DFT results

rearranged form of amorphous Al2O3 with F, recoil ejection of O from the surface, kick along the outward normal to the O atom, which has 3 O-Al bonds to the surface and lies 1.41 Å below the highest atom, 1.11 nm² cell at 0 K, one trajectory after a recoil of 12.66 eV | r2SCAN molecular dynamics (remark: a learned potential made the glass) | vertical rise Δz of O at 4.42 fs 0.54 Å | vertical rise Δz of O at 9.28 fs 1.07 Å | vertical rise Δz of O at 14.21 fs 1.51 Å | vertical rise Δz of O at 22.33 fs 2.03 Å | vertical rise Δz of O at 32.73 fs 2.55 Å | vertical rise Δz of O at 44.97 fs 3.07 Å
O-modified Al(100) (0.8 O nm⁻² added to the bare surface), recoil ejection of O from the surface, single trajectory, topmost O bonded to 3 Al atoms of the slab and given 9.129 eV of kinetic energy along the outward normal, 1.27 nm² supercell, T = 0 K | r2SCAN molecular dynamics | vertical rise Δz of O at 61.21 fs 3.52 Å